r²SCAN predicts that Pd2V3 in I4/mmm has a net spin moment of 0.00 μB per atom.